| Crystal | Functional | Remark | Free energy of adsorption with harmonic vibrational contributions at 200 °C and 10 Pa [eV] | Free energy of adsorption with harmonic vibrational contributions at 300 °C and 10 Pa [eV] | Free energy of adsorption with harmonic vibrational contributions at 400 °C and 10 Pa [eV] |
|---|---|---|---|---|---|
| Si₂H₆/C54-TiSi₂(131) (Si/Ti-terminated, axis convention a < b < c) | r2SCAN+rVV10//rev-vdW-DF2 | the same calculation in rev-vdW-DF2 missed its lab check on binding energies | -0.54 | -0.29 | -0.04 |